Calculated properties

Within ωB97M-V/SMD//B3LYP-D4 with no outer waters and a literature proton hydration energy, aqueous-phase dissociation according to [Ag(H2O)5]⁺ ⇄ H⁺ + [Ag(OH)(H2O)] + 3 H2O (remark: this method missed its lab check; the method's mean absolute error on like measurements is 4.1 log units; a structure keeps a stray imaginary mode) is found to have an acid dissociation constant (pKa) at 25 °C of 8.7 and a standard reaction Gibbs energy at 25 °C of 49.6 kJ mol⁻¹. Within DFT (r2SCAN), N on Si's site next to interstitial C in diamond cubic Si (Fd-3m) (charge -1, C1 symmetry, local vibrational mode: the 2nd highest of 5) is found to have an ω_harm of 736 cm^-1, an ω_harm (64-site cell, 1 k-point) of 703 cm^-1, a harmonic wavenumber after ¹⁴N → ¹⁵N isotopic substitution at the defect N atom of 719 cm^-1 and a harmonic vibrational wavenumber after ¹²C → ¹³C isotopic substitution of the defect's C of 735 cm^-1. Within LAK on r2SCAN geometries, an In atom (neighbours O at 2.12, 2.13, 2.15 and 2.28 Å; nearest metal Zn at 3.02 Å; 3.48 Å from the defect) with the most spin in its sphere at an O vacancy holding one H (charge 0; as H on metal; the missing O was bonded to 1 In, 1 Ga and 2 Zn; nearest metals Zn at 1.9 Å, Ga at 2.0 Å, In at 2.1 Å, Zn at 2.3 Å and Zn at 3.4 Å) in amorphous In-Ga-Zn-O (In:Ga:Zn = 1:1:2) (remark: a learned potential made the glass; it may ionize in a larger cell; this form is never the stable one in HSE06) is found to have an atomic s spin population ρs in the PAW sphere of 0.081 electrons, a p-projected spin density integrated over the atomic PAW sphere of 0.051 electrons and an atomic d spin population ρd within the PAW radius of 0.008 electrons. Within r2SCAN molecular dynamics, one impact of a neutral 25 eV H atom on bare (-111)-oriented monoclinic HfO2 surface (incident along the normal, aimed at a point 0.1 Å from the highest Hf atom, on a line that passes 1.69 Å from O at the top and 0.10 Å from Hf 0.9 Å below the top, slab at 0 K, depths below the host's highest atom, negative above it) (remark: one trajectory, not a mean) is found to have a slab KE at t = 0.1 fs of 0.00 eV, a slab KE at t = 1 fs of 0.00 eV, a slab KE at t = 1.9 fs of 0.00 eV, a slab KE at t = 2.9 fs of 0.00 eV, a slab KE at t = 3.8 fs of 0.00 eV and a slab KE at t = 4.7 fs of 0.11 eV. The reaction GaBr3* → Ga vacancy + GaBr3(g) at a top Ga atom (originally bonded to 3 F and 2 O) on fluorinated β-phase Ga2O3(010) with 11.6 F per square nanometre (1.37 nm^2 surface supercell) was studied in ωB97M-V//r2SCAN+rVV10 (remark: not checked against measurements; a state may be metastable; the surface is metastable, as it has a lower form), where its energy to desorb the etch product equals 3.57 eV. one Mn atom adsorbed on freestanding graphene with an SW defect was studied in RPBE on r2SCAN+rVV10 geometries (remark: not checked against measurements; assumes that the spin changes freely), where its through-sheet diffusion barrier from where the atom lands equals 3.10 eV. Within transition-state theory on r2SCAN+rVV10 (no better than guessing on published processes), the initial uptake of tetrakis(dimethylamido)hafnium after the inhibitor 3-hexyne (100 Pa; a full layer wherever it stays) on adsorbate-free W(110) paired with hydroxylated monoclinic-phase ZrO2(-111) bearing 4.5 bridging OH per square nanometre (precursor pressure of 10 Pa) (remark: this method missed its lab check on sticking probabilities; first steps on ideal surfaces, not a film's selectivity; this approach missed its lab check on selectivity; uptake on W(110) is rough; uptake on ZrO2 is rough) is found to have a log10[uptake rate on W(110) / uptake rate on ZrO2] at 150 °C of -22.1, a log10[uptake rate on W(110) / uptake rate on ZrO2] at 250 °C of -19.9 and a log10[uptake rate on W(110) / uptake rate on ZrO2] at 350 °C of -18.4. Within optB88-vdW//rev-vdW-DF2, the reaction Mo(CO)(NO)* → Mo(CO)* + NO* on Mo(111) (remark: this method puts whole depositions too far uphill) is found to have a ΔEr (each adsorbed species calculated separately) of 0.27 eV. the insertion NbF5(g) + SiCl2(g) → Nb(SiCl2F)F4(g) was studied in CCSD(T)//ωB97X-D3(BJ) (remark: the same calculation in ωB97M-V missed its lab check on transition metals' reaction enthalpies), where its ΔH_rxn at 298 K equals -118.6 kJ mol⁻¹. the reaction Ni(CH2CHCH2)(Cp)* → Ni(Cp)* + CH2CHCH2* on Al/Ni-terminated NiAl(110) precovered with 2.1 CH2CHCH2 per nm² (0.94 nm² cell) was studied in harmonic transition-state theory on r2SCAN+rVV10//rev-vdW-DF2 (remark: the same calculation in rev-vdW-DF2 missed its lab check on clean surfaces' barriers; DFT didn't follow the whole path; may be too fast, as any rise to the separated fragments isn't counted), where its log10 of the forward rate coefficient in s⁻¹ at 200 °C equals 2.9, its log10 of the forward rate coefficient in s⁻¹ at 300 °C equals 4.7, its log10 of the forward rate coefficient in s⁻¹ at 400 °C equals 6.0 and its common logarithm of the reaction probability per surface collision from the gas phase at 300 °C, layer blocking not included equals -6.2. Rh(cyclo[CCH2CH2CHCHCH2CH2CH])(EtCp) adsorbed on Rh(211) was studied in optB88-vdW//rev-vdW-DF2 (remark: the same calculation in rev-vdW-DF2 missed its lab check), where its formation energy with Rh(s), CH4(g) and H2(g) as reference states equals 11.93 eV. Within transition-state theory on HSE06-D3(BJ)//r2SCAN+rVV10, the reaction O-H* + Mo(PhEt)2 → O-Mo(PhEt)(PhEt·H)* (Mo(PhEt)2 = bis(ethylbenzene)molybdenum) at a full inhibitor layer of trimethoxy(propyl)silane (bound by Si(nPr)(OMe)3 + H* → SiC5H13O2* + CH4O; 2.8 per nm²), less one molecule per cell, on a-SiO2 (4.1 OH/nm²) (at a gas pressure of 10 Pa, in a 1.45 nm² simulation cell) (remark: not checked against measurements; a spectator ligand has slipped on or left its metal; an unconfirmed saddle; one patch of a glass that a learned potential made; the product can fall back, so it assumes a further step that takes 1 s; the slab has a lower form; with estimated vibrations) is found to have a log10 of the site-normalized net reaction rate in s⁻¹ at 150 °C, with competing channels neglected of -22.4, a log10 of the site-normalized net reaction rate in s⁻¹ at 250 °C, with competing channels neglected of -21.1 and a log10 of the site-normalized net reaction rate in s⁻¹ at 350 °C, with competing channels neglected of -20.2. Within DFT (r2SCAN), a Zn atom (bonded to 5 O; 2.52 Å from the defect) at interstitial H (charge -1; as a hydroxyl; nearest metals Zn at 2.5 Å, Zn at 2.5 Å, Zn at 2.6 Å, In at 2.7 Å and In at 2.7 Å) in amorphous In-Ga-Zn-O (In:Ga:Zn = 2:1:3) (remark: not checked against measurements; a learned potential made the glass; metals trap two of the electrons, and in HSE06 such forms are almost never as stable as charge +1; includes a lasting rearrangement of the glass; without the cell's charged background, about 0.2 eV higher per unit of positive charge; with the core hole its sign may differ) is found to have a ΔEB(Zn 1s, initial state) with respect to the pristine-film Zn average of -0.52 eV and a Zn 1s binding energy shift in the initial-state approximation, relative to the same atom without the defect of -0.20 eV. a-Ga-Zn-O (Ga:Zn = 2:1) containing an Cl_i defect (charge -1, as a chloride ion, with Cl bonded to Zn at 2.32 Å, Zn at 2.73 Å) was studied in DFT (r2SCAN) (remark: a learned potential made the glass), where its harmonic wavenumber of the highest localised defect vibration (host immobilised) equals 238 cm^-1 and its atoms-in-molecules (AIM) charge on that chlorine atom equals -0.69 e. A substitutional Y impurity at the Si site in zinc-blende Ge0.5Si0.5 (1×10²⁰ cm⁻³ of off-center yttrium in the +1 charge state, ordered host model, no scattering by free electrons or holes) was studied in HSE06 (partly with r2SCAN force constants) + T-matrix and Boltzmann transport (remark: the same calculation in r2SCAN missed its lab check on dopants that give free carriers; rough, as its electronic state depends on the k-points; the real, disordered material conducts heat much less well), where its phonon thermal conductivity at room temperature with the defect's mass mismatch but unchanged force constants equals 78.3 W/(m·K) and its lattice thermal conductivity κL at room temperature including only the force-constant perturbation of the defect equals 34.3 W/(m·K). Within DFT (r2SCAN), a Ga atom (neighbours O at 1.82, 1.84, 1.86 and 1.86 Å; nearest metal In at 2.95 Å; 3.3 Å from the defect) at an O vacancy holding one H (charge 0; as H on metal; the missing O was bonded to 2 In and 1 Ga; nearest metals Ga at 1.6 Å, In at 2.3 Å, In at 3.2 Å, Ga at 3.3 Å and In at 3.6 Å) in a-InGaZnO4 (low density, 4.75 g/cc) (remark: not checked against measurements; a learned potential made the glass; this method's Ga and In couplings were 30 to 70% too small in two measured radicals; the isotropic part lacks core polarization; this form is never the stable one in HSE06) is found to have an isotropic hyperfine coupling a_iso of gallium-69 of 82.5 MHz, a smallest-magnitude ⁶⁹Ga A-tensor principal value of 77.3 MHz, a principal ⁶⁹Ga HFCC (middle in magnitude) of 77.8 MHz and a ⁶⁹Ga hyperfine principal value (largest in magnitude) of 92.4 MHz. SiCl4 adsorbed on bare monoclinic ZrO2(001) (coverage 0.93 per nm², intact) was studied in r2SCAN+rVV10 (remark: the surface is metastable, as it has a lower form; at best metastable, as a reacted form is lower in r2SCAN+rVV10), where its E_def(surface) equals 1.28 eV, its molecular deformation energy on adsorption equals 2.69 eV, its ΔE_int of the deformed adsorbate and slab equals -5.74 eV, its ΔEc,nl on adsorption (nonlocal dispersion term) equals -0.51 eV, its adsorption ΔZPE equals 0.03 eV and its largest harmonic wavenumber of the adsorbed species equals 805 cm^-1. Within optB88-vdW//rev-vdW-DF2, the reaction BH2Cl* → BHCl* + H* on Co(0001) (remark: not checked against measurements) is found to have a ΔEr (each adsorbed species calculated separately) of -0.04 eV. an O₂Si≡Si• centre near the SiO2/Si(001) interface, model 2 (0.9 Å into the amorphous SiO2 from interface 1, total charge -1, reaction: Si-H + H in a bond of the channel → bare Si + H2) was studied in hybrid DFT (HSE06) (remark: one path at one site in one model; the bonds that change differ from those named; an end point may not be fully relaxed; the path dips below its end; this method missed its lab check), where its energy of the final state relative to the neutral dangling bond alone, H2 in the gas and an electron at the conduction edge of Si equals 0.92 eV. the aqueous equilibrium [Co(H2O)6]³⁺ + C2O4²⁻ ⇌ [Co(C2O4)(H2O)4]⁺ + 2 H2O (ligand, in any protonation state: oxalate) was studied in r2SCAN-D4/SMD//B3LYP-D4 with 12 explicit outer waters (remark: the same calculation in ωB97M-V/SMD missed its lab check; the method's mean absolute error on like measurements is 1.9 log units), where its decadic logarithm of the complexation constant at 25 °C equals 15.6. Within r2SCAN-D4//ωB97X-D3(BJ), gaseous In(CH2tBu)Cl2 (name: dichloro(neopentyl)indium) (remark: not checked against measurements; the ion is at best metastable) is found to have an adiabatic ionization energy of 8.88 eV. Within scalar-relativistic r2SCAN, the Se–Sn pair (neutral atoms, isolated) (spin treatment: unrestricted, state: lowest found) is found to have a number of excess majority-spin electrons at a distance of 1.4 Å of 0.00, a number of excess majority-spin electrons at a distance of 1.5 Å of 0.00, a number of excess majority-spin electrons at a distance of 1.6 Å of 0.00, a number of excess majority-spin electrons at a distance of 1.8 Å of 0.00, a number of excess majority-spin electrons at a distance of 2 Å of 0.00 and a number of excess majority-spin electrons at a distance of 2.2 Å of 0.00. the second transition state of the Si-N bond-breaking wet-etch reaction of Si(NHSiH3)2F-NHSiH3 (SiN_x cluster model) with aqueous OH⁻ (3 further explicit waters, etchant at 1 mol/L, associative path; at this point: H transfer) was studied in ωB97M-V/SMD//B3LYP-D4, where its Si-N Wiberg bond order (bond to the leaving group) equals 0.50, its partial charge on the central Si from IAO population analysis equals 1.77 e and its leaving N atom charge (IAO) equals -1.04 e. Within r2SCAN+rVV10, one CO molecule in phosphosilicate glass with one P to eight Si (modelled as Si32P4O74) (at one cell's bottleneck, in a ring of 8 Si and 8 O atoms, centred 1.76 Å from the nearest atom of the undisturbed glass, closest contact C to O 2.41 Å) (remark: not checked against measurements; the glass is a bond-switching model) is found to have a bottleneck energy of the easiest permeation path through the glass, relative to the permeant in vacuum of 1.04 eV, a migration barrier from the lowest-energy site to the highest saddle point on the most favorable path through the glass of 1.34 eV and a change in the permeation barrier due to zero-point motion of 0.05 eV.